Relaxed structures from a DFT study of Ti on Ge's site at the perfect screw dislocation in Ge (Fd-3m)

They can include metastable forms and reference structures, such as a clean host or a free molecule. Learned potentials proposed many of the starting structures, and made any amorphous part.

The defect in the dipole's cell (Ge575Ti, charge -1, net moment 1 μB), relaxed in r2SCAN:
576
Lattice="21.2816 -19.7002 2.0054 20.7081 19.7002 -2.014 0 0 16.0607" pbc="T T T"
Ge 30.177 10.236 -1.014
Ge 27.849 9.446 -0.783
Ge 13.864 6.915 -0.663
Ge 13.866 9.377 -0.731
Ge 25.534 6.176 -0.574
Ge 16.185 10.214 -0.584
Ge 23.177 10.279 -0.573
Ge 25.488 13.58 -0.613
Ge 18.554 6.139 -0.491
Ge 20.871 6.98 -0.484
Ge 20.857 9.44 -0.527
Ge 16.179 12.675 -0.549
Ge 23.166 12.741 -0.517
Ge 18.496 13.511 -0.47
Ge 18.588 3.681 -0.346
Ge 18.468 15.97 -0.33
Ge 20.776 16.821 -0.309
Ge 20.706 19.277 -0.051
Ge 14.187 -0.476 0.049
Ge 16.445 0.38 -0.034
Ge 40.795 0.404 0.007
Ge 27.991 -0.422 0.073
Ge 33.727 0.345 0.059
Ge 5.835 0.47 0.086
Ge 25.75 -3.677 0.412
Ge 14.111 -2.941 0.372
Ge 5.715 2.92 0.374
Ge 36.092 3.659 0.41
Ge 33.791 2.802 0.541
Ge 28.074 -2.859 0.561
Ge 8.047 3.674 0.628
Ge 11.824 -6.302 0.743
Ge 11.833 -3.881 0.666
Ge 8.047 6.155 0.73
Ge 31.356 6.923 0.847
Ge 30.472 -6.932 0.863
Ge 30.288 0.092 0.922
Ge 31.355 9.393 0.936
Ge 10.359 9.435 1.003
Ge 9.472 -7.001 1.078
Ge 29.07 3.623 1.111
Ge 29.036 6.102 1.132
Ge 10.361 6.964 1.087
Ge 32.771 -6.072 1.201
Ge 32.718 -3.562 1.221
Ge 12.691 10.225 1.222
Ge 26.681 10.273 1.266
Ge 26.675 12.744 1.339
Ge 7.061 -2.78 1.438
Ge 12.752 2.8 1.403
Ge 15.049 6.111 1.393
Ge 24.364 6.998 1.442
Ge 17.359 9.405 1.439
Ge 24.353 9.459 1.413
Ge 15.004 13.499 1.445
Ge 15.07 3.648 1.547
Ge 22.045 6.163 1.529
Ge 17.37 6.945 1.489
Ge 19.678 10.243 1.481
Ge 19.665 12.702 1.529
Ge 21.98 13.543 1.516
Ge 4.747 -3.65 1.561
Ge 35.074 -2.911 1.593
Ge 26.738 2.875 1.564
Ge 10.751 -0.571 1.674
Ge 19.762 2.856 1.697
Ge 22.071 3.702 1.667
Ge 21.945 16.001 1.665
Ge 26.662 0.423 1.93
Ge 17.538 -0.455 2.033
Ge 35.019 -0.461 1.95
Ge 24.393 -0.417 1.996
Ge 2.283 0.435 1.99
Ge 12.968 0.37 1.963
Ge 19.84 0.401 1.976
Ge 37.325 0.389 2.018
Ge 6.971 -0.344 2.116
Ge 20.038 -16.84 2.276
Ge 22.345 -15.987 2.298
Ge 22.234 -3.703 2.304
Ge 17.59 -2.913 2.276
Ge 22.322 -13.527 2.432
Ge 19.955 -6.999 2.438
Ge 22.269 -6.159 2.449
Ge 15.282 -3.761 2.381
Ge 24.541 -2.86 2.351
Ge 37.269 2.839 2.36
Ge 4.543 3.739 2.388
Ge 17.666 -12.753 2.476
Ge 24.636 -12.685 2.51
Ge 17.653 -10.296 2.526
Ge 24.636 -10.224 2.544
Ge 19.969 -9.457 2.483
Ge 15.295 -6.22 2.52
Ge 15.349 -13.586 2.569
Ge 26.959 -6.919 2.623
Ge 10.621 -2.898 2.612
Ge 12.98 -9.517 2.728
Ge 26.953 -9.377 2.685
Ge 12.983 -7.062 2.736
Ge 29.319 -3.644 2.705
Ge 32.558 3.633 2.661
Ge 29.298 -6.118 2.819
Ge 9.2 3.007 2.762
Ge 32.543 6.1 2.797
Ge 9.1 0.596 3.048
Ge 30.177 10.241 2.998
Ge 33.965 -7.012 3.207
Ge 8.298 -6.14 3.156
Ge 30.193 2.992 3.178
Ge 11.548 6.12 3.166
Ge 27.872 6.939 3.206
Ge 27.857 9.419 3.226
Ge 8.312 -3.663 3.281
Ge 31.64 -2.867 3.347
Ge 30.006 0.569 3.315
Ge 11.552 3.647 3.312
Ge 13.859 9.41 3.285
Ge 25.535 6.174 3.439
Ge 13.871 6.942 3.355
Ge 16.186 10.221 3.429
Ge 23.173 10.271 3.437
Ge 25.482 13.568 3.387
Ge 18.545 6.131 3.52
Ge 20.864 6.973 3.526
Ge 20.853 9.433 3.485
Ge 16.173 12.681 3.464
Ge 23.162 12.732 3.493
Ge 18.491 13.517 3.545
Ge 36.264 -3.741 3.59
Ge 3.542 -2.843 3.631
Ge 16.261 2.821 3.616
Ge 25.556 3.716 3.564
Ge 38.578 -2.907 3.7
Ge 23.243 2.882 3.693
Ge 18.576 3.67 3.664
Ge 18.463 15.978 3.688
Ge 20.771 16.824 3.711
Ge 3.374 -0.398 3.987
Ge 20.997 -0.427 4.015
Ge 27.853 -0.384 3.978
Ge 38.543 -0.449 3.963
Ge 16.306 0.373 3.987
Ge 23.281 0.429 3.982
Ge 40.842 0.402 4.005
Ge 20.696 19.278 4.001
Ge 13.987 -0.492 4.097
Ge 33.966 0.383 4.065
Ge 5.633 0.455 4.067
Ge 23.521 -16.81 4.278
Ge 18.872 -16.023 4.324
Ge 18.758 -3.734 4.302
Ge 21.063 -2.882 4.278
Ge 18.785 -6.192 4.439
Ge 25.731 -3.659 4.43
Ge 14.108 -2.942 4.386
Ge 31.78 -0.602 4.443
Ge 5.712 2.919 4.391
Ge 36.075 3.647 4.432
Ge 18.839 -13.563 4.462
Ge 25.808 -13.504 4.52
Ge 21.153 -12.72 4.452
Ge 21.141 -10.261 4.493
Ge 23.459 -9.421 4.536
Ge 16.471 -7.033 4.516
Ge 23.447 -6.961 4.484
Ge 14.165 -12.791 4.625
Ge 16.477 -9.492 4.55
Ge 25.766 -6.121 4.584
Ge 11.775 -3.697 4.641
Ge 28.048 -2.815 4.563
Ge 33.754 2.81 4.582
Ge 28.129 -12.687 4.695
Ge 14.161 -10.336 4.69
Ge 28.13 -10.229 4.709
Ge 11.777 -6.179 4.743
Ge 7.991 3.858 4.685
Ge 8.001 6.278 4.763
Ge 30.467 -6.985 4.893
Ge 31.356 6.944 4.871
Ge 30.458 -9.445 4.964
Ge 10.363 9.429 5.026
Ge 31.355 9.41 4.952
Ge 9.464 -6.988 5.1
Ge 10.356 6.969 5.098
Ge 32.823 -6.295 5.224
Ge 29.032 6.159 5.214
Ge 32.827 -3.877 5.297
Ge 29.028 3.694 5.297
Ge 12.695 10.208 5.277
Ge 26.671 10.28 5.263
Ge 26.662 12.744 5.347
Ge 7.07 -2.822 5.419
Ge 15.046 6.101 5.408
Ge 24.348 9.459 5.425
Ge 12.763 2.762 5.451
Ge 22.038 6.165 5.54
Ge 17.37 6.94 5.505
Ge 24.357 6.999 5.453
Ge 17.358 9.403 5.454
Ge 19.68 10.242 5.495
Ge 19.666 12.704 5.542
Ge 15.012 13.486 5.474
Ge 21.986 13.545 5.529
Ge 4.752 -3.67 5.563
Ge 35.105 -2.937 5.614
Ge 26.703 2.915 5.597
Ge 15.079 3.63 5.569
Ge 9.068 0.548 5.691
Ge 19.755 2.857 5.707
Ge 22.064 3.707 5.677
Ge 21.953 16.007 5.679
Ge 17.532 -0.457 6
Ge 35.182 -0.476 5.97
Ge 6.852 -0.393 5.982
Ge 24.447 -0.396 6.023
Ge 19.815 0.402 5.968
Ge 37.442 0.374 6.031
Ge 26.737 0.468 5.954
Ge 12.854 0.325 6.128
Ge 2.288 0.432 6.063
Ge 20.052 -16.843 6.29
Ge 22.356 -15.995 6.311
Ge 22.235 -3.695 6.324
Ge 17.582 -2.912 6.283
Ge 22.329 -13.535 6.447
Ge 15.278 -3.762 6.4
Ge 24.543 -2.843 6.376
Ge 37.279 2.82 6.367
Ge 4.542 3.738 6.402
Ge 17.66 -12.755 6.494
Ge 24.643 -12.693 6.526
Ge 17.65 -10.297 6.544
Ge 19.967 -9.456 6.501
Ge 19.955 -6.997 6.458
Ge 15.297 -6.22 6.528
Ge 22.269 -6.153 6.467
Ge 15.343 -13.594 6.595
Ge 24.632 -10.235 6.559
Ge 26.947 -6.957 6.631
Ge 9.2 2.873 6.631
Ge 12.977 -9.5 6.715
Ge 26.957 -9.421 6.694
Ge 12.976 -7.04 6.702
Ge 29.265 -3.677 6.692
Ge 32.512 3.632 6.703
Ge 29.272 -6.144 6.827
Ge 10.625 -3.026 6.775
Ge 32.525 6.106 6.819
Ge 31.744 -0.651 7.007
Ge 30.173 10.246 7.017
Ge 10.724 -0.615 7.061
Ge 8.278 -6.139 7.178
Ge 31.622 -3.059 7.238
Ge 11.528 6.111 7.178
Ge 27.831 7.033 7.226
Ge 27.837 9.479 7.241
Ge 33.976 -7.04 7.296
Ge 8.274 -3.667 7.327
Ge 30.186 2.875 7.3
Ge 11.512 3.637 7.298
Ge 13.866 9.374 7.312
Ge 13.865 6.913 7.373
Ge 16.186 10.211 7.449
Ge 25.49 13.574 7.409
Ge 18.556 6.139 7.539
Ge 25.52 6.195 7.458
Ge 20.874 6.978 7.545
Ge 20.858 9.439 7.502
Ge 23.18 10.277 7.453
Ge 16.178 12.672 7.49
Ge 23.167 12.739 7.511
Ge 36.274 -3.757 7.617
Ge 3.56 -2.846 7.638
Ge 16.284 2.829 7.644
Ge 25.533 3.741 7.6
Ge 18.495 13.51 7.564
Ge 38.578 -2.911 7.729
Ge 23.225 2.892 7.709
Ge 18.593 3.681 7.687
Ge 18.464 15.969 7.709
Ge 20.773 16.819 7.726
Ge 33.857 0.306 7.935
Ge 38.526 -0.458 8.028
Ge 3.513 -0.398 8.017
Ge 20.957 -0.423 8.019
Ge 27.82 -0.4 8.027
Ge 16.451 0.382 8.001
Ge 23.246 0.437 7.975
Ge 40.808 0.4 8.046
Ge 20.698 19.275 7.996
Ge 14.191 -0.473 8.081
Ge 5.832 0.468 8.12
Ge 30.032 0.561 8.231
Ge 23.518 -16.809 8.306
Ge 18.875 -16.023 8.333
Ge 18.749 -3.728 8.315
Ge 21.053 -2.878 8.292
Ge 25.738 -3.668 8.44
Ge 14.114 -2.938 8.404
Ge 5.714 2.918 8.407
Ge 36.07 3.619 8.431
Ge 18.842 -13.566 8.473
Ge 25.811 -13.504 8.546
Ge 21.155 -12.722 8.463
Ge 21.142 -10.264 8.507
Ge 23.458 -9.423 8.55
Ge 16.462 -7.032 8.534
Ge 23.447 -6.964 8.499
Ge 18.777 -6.188 8.454
Ge 14.149 -12.778 8.641
Ge 16.472 -9.492 8.567
Ge 25.766 -6.129 8.594
Ge 28.054 -2.827 8.591
Ge 33.755 2.751 8.556
Ge 14.145 -10.31 8.702
Ge 11.834 -3.877 8.697
Ge 8.047 3.671 8.661
Ge 28.123 -12.667 8.763
Ge 28.125 -10.214 8.757
Ge 11.825 -6.298 8.774
Ge 8.046 6.151 8.764
Ge 30.459 -6.977 8.906
Ge 31.356 6.964 8.896
Ge 30.461 -9.441 8.982
Ge 10.358 9.425 9.044
Ge 31.36 9.425 8.972
Ge 9.472 -6.993 9.108
Ge 10.36 6.957 9.122
Ge 29 6.272 9.209
Ge 32.781 -6.191 9.256
Ge 28.995 3.854 9.263
Ge 12.69 10.212 9.276
Ge 26.676 10.289 9.302
Ge 32.774 -3.73 9.352
Ge 12.754 2.801 9.435
Ge 15.051 6.112 9.428
Ge 24.351 9.467 9.447
Ge 26.673 12.755 9.37
Ge 7.062 -2.781 9.466
Ge 17.373 6.945 9.521
Ge 24.361 7.008 9.482
Ge 17.361 9.404 9.472
Ge 19.68 10.242 9.512
Ge 15.003 13.493 9.487
Ge 21.982 13.541 9.547
Ge 4.748 -3.654 9.587
Ge 35.097 -2.943 9.629
Ge 26.716 2.92 9.6
Ge 15.073 3.649 9.581
Ge 22.044 6.166 9.565
Ge 19.666 12.701 9.562
Ge 10.753 -0.569 9.704
Ge 19.767 2.858 9.735
Ge 22.076 3.706 9.71
Ge 21.946 15.999 9.697
Ge 34.974 -0.499 9.969
Ge 24.373 -0.396 10.026
Ge 2.278 0.433 10.03
Ge 12.97 0.371 9.995
Ge 19.844 0.405 10.03
Ge 37.291 0.362 10.042
Ge 26.629 0.461 9.952
Ge 17.541 -0.451 10.076
Ge 6.972 -0.345 10.147
Ge 20.043 -16.843 10.308
Ge 22.347 -15.988 10.329
Ge 22.232 -3.698 10.334
Ge 17.593 -2.91 10.311
Ge 15.286 -3.755 10.414
Ge 24.535 -2.842 10.378
Ge 37.26 2.815 10.384
Ge 4.542 3.739 10.42
Ge 22.322 -13.529 10.464
Ge 17.657 -12.768 10.505
Ge 24.635 -12.687 10.541
Ge 19.965 -9.462 10.514
Ge 19.953 -7.002 10.469
Ge 22.267 -6.156 10.48
Ge 15.337 -13.612 10.595
Ge 17.648 -10.306 10.557
Ge 24.633 -10.227 10.575
Ge 26.952 -6.925 10.65
Ge 15.299 -6.213 10.553
Ge 10.623 -2.894 10.643
Ge 26.948 -9.381 10.716
Ge 29.303 -3.655 10.715
Ge 32.554 3.631 10.682
Ge 12.986 -9.5 10.761
Ge 12.987 -7.049 10.768
Ge 29.284 -6.125 10.843
Ge 30.12 0.591 10.801
Ge 9.2 3.007 10.794
Ge 32.551 6.101 10.821
Ge 30.179 10.26 11.038
Ge 9.101 0.596 11.078
Ge 8.298 -6.135 11.188
Ge 30.2 2.987 11.173
Ge 11.549 6.119 11.201
Ge 33.965 -7.03 11.288
Ge 8.313 -3.66 11.311
Ge 31.613 -2.886 11.329
Ge 11.552 3.647 11.345
Ge 27.853 7.015 11.285
Ge 13.861 9.408 11.331
Ge 27.847 9.473 11.283
Ge 13.872 6.941 11.394
Ge 25.484 13.568 11.424
Ge 25.534 6.193 11.483
Ge 20.854 9.434 11.518
Ge 16.188 10.221 11.464
Ge 23.174 10.272 11.473
Ge 16.175 12.68 11.503
Ge 23.164 12.733 11.526
Ge 36.256 -3.749 11.647
Ge 16.264 2.821 11.649
Ge 25.57 3.734 11.62
Ge 18.547 6.132 11.554
Ge 20.865 6.974 11.561
Ge 18.492 13.517 11.578
Ge 38.567 -2.91 11.741
Ge 3.544 -2.847 11.661
Ge 23.259 2.89 11.739
Ge 18.578 3.672 11.7
Ge 18.461 15.978 11.723
Ge 20.769 16.824 11.743
Ge 28.013 -0.321 11.872
Ge 38.489 -0.455 12.016
Ge 3.377 -0.401 12.02
Ge 16.306 0.374 12.024
Ge 23.326 0.437 12.045
Ge 40.804 0.396 12.047
Ge 20.688 19.279 12.03
Ge 13.987 -0.489 12.132
Ge 21.03 -0.418 12.066
Ge 33.859 0.318 12.081
Ge 5.634 0.456 12.099
Ge 23.52 -16.812 12.311
Ge 18.863 -16.033 12.348
Ge 18.767 -3.729 12.335
Ge 21.074 -2.875 12.313
Ge 31.594 -0.6 12.281
Ge 25.752 -3.632 12.443
Ge 14.11 -2.938 12.418
Ge 5.713 2.921 12.422
Ge 36.07 3.63 12.449
Ge 18.835 -13.571 12.491
Ge 21.15 -12.722 12.482
Ge 21.142 -10.26 12.524
Ge 16.476 -7.03 12.547
Ge 23.456 -6.951 12.513
Ge 18.79 -6.188 12.47
Ge 25.808 -13.503 12.552
Ge 14.168 -12.79 12.649
Ge 16.48 -9.49 12.58
Ge 23.461 -9.414 12.566
Ge 25.775 -6.1 12.609
Ge 28.062 -2.759 12.562
Ge 33.762 2.768 12.585
Ge 28.128 -12.683 12.726
Ge 14.166 -10.335 12.718
Ge 28.13 -10.225 12.74
Ge 11.777 -3.69 12.673
Ge 7.991 3.862 12.716
Ge 11.78 -6.17 12.775
Ge 8.002 6.283 12.793
Ge 30.462 -6.972 12.922
Ge 31.371 6.948 12.897
Ge 30.456 -9.434 12.995
Ge 31.363 9.412 12.98
Ge 9.466 -6.974 13.134
Ge 10.356 6.979 13.129
Ge 10.362 9.442 13.056
Ge 29.056 6.147 13.233
Ge 32.795 -6.227 13.27
Ge 29.114 3.676 13.322
Ge 12.687 10.237 13.308
Ge 26.667 10.293 13.321
Ge 32.75 -3.793 13.365
Ge 7.072 -2.822 13.45
Ge 15.048 6.096 13.441
Ge 26.66 12.753 13.393
Ge 12.763 2.762 13.482
Ge 17.369 6.94 13.537
Ge 24.356 7.001 13.496
Ge 17.36 9.402 13.486
Ge 24.347 9.461 13.464
Ge 19.681 10.242 13.526
Ge 15.006 13.5 13.505
Ge 4.754 -3.67 13.596
Ge 26.774 2.927 13.629
Ge 15.079 3.627 13.6
Ge 22.039 6.166 13.577
Ge 19.669 12.704 13.572
Ge 21.988 13.546 13.56
Ge 35.061 -2.934 13.654
Ge 9.069 0.549 13.72
Ge 19.76 2.858 13.741
Ge 22.069 3.708 13.714
Ge 21.956 16.008 13.708
Ge 17.54 -0.456 14.033
Ge 6.854 -0.392 14.011
Ge 19.826 0.403 14.004
Ge 26.949 0.479 13.958
Ge 35.037 -0.478 14.057
Ge 24.593 -0.377 14.061
Ge 2.283 0.433 14.091
Ge 37.338 0.362 14.082
Ge 12.849 0.325 14.159
Ge 20.041 -16.847 14.321
Ge 22.349 -15.996 14.341
Ge 17.586 -2.91 14.314
Ge 15.282 -3.76 14.431
Ge 22.26 -3.682 14.354
Ge 24.578 -2.831 14.404
Ge 37.261 2.817 14.4
Ge 4.542 3.742 14.431
Ge 22.329 -13.534 14.477
Ge 17.657 -12.76 14.522
Ge 19.969 -9.453 14.531
Ge 19.963 -6.992 14.488
Ge 22.281 -6.144 14.497
Ge 15.341 -13.607 14.618
Ge 24.645 -12.686 14.555
Ge 17.652 -10.298 14.573
Ge 24.64 -10.224 14.588
Ge 15.3 -6.218 14.558
Ge 12.982 -9.497 14.743
Ge 26.966 -9.397 14.722
Ge 12.979 -7.038 14.731
Ge 26.967 -6.925 14.656
Ge 29.308 -3.594 14.682
Ge 9.201 2.875 14.66
Ge 32.546 3.599 14.696
Ge 29.29 -6.078 14.845
Ge 10.624 -3.025 14.807
Ge 32.539 6.082 14.833
Ti 31.495 0.024 14.89
Ge 10.721 -0.615 15.093
Ge 8.278 -6.136 15.214
Ge 31.574 -2.598 15.177
Ge 30.311 2.526 15.16
Ge 11.528 6.115 15.205
Ge 33.96 -6.999 15.326
Ge 11.511 3.64 15.327
Ge 27.856 6.988 15.258
Ge 8.274 -3.665 15.36
Ge 36.258 -3.742 15.646
Ge 25.557 3.716 15.624
Ge 3.563 -2.845 15.668
Ge 16.282 2.827 15.672
Ge 23.242 2.886 15.738
Ge 38.568 -2.908 15.759
Ge 38.506 -0.453 16.045
Ge 3.516 -0.396 16.041
Ge 20.995 -0.423 16.041
Ge 23.305 0.429 15.988
Ge 23.516 -16.807 16.334
Ge 18.757 -3.725 16.344
Ge 21.065 -2.877 16.319
Ge 18.861 -16.03 16.362
Ge 18.837 -13.57 16.503
Ge 21.151 -12.725 16.492
Ge 21.142 -10.266 16.536
Ge 23.451 -6.965 16.528
Ge 18.781 -6.186 16.483
Ge 25.814 -13.497 16.575
Ge 16.474 -9.491 16.596
Ge 23.459 -9.424 16.579
Ge 16.465 -7.032 16.562
Ge 25.772 -6.134 16.624
Ge 14.155 -12.784 16.665
Ge 14.148 -10.315 16.728
Ge 28.126 -12.654 16.791
Ge 28.133 -10.197 16.783
Ge 30.466 -9.407 17.007
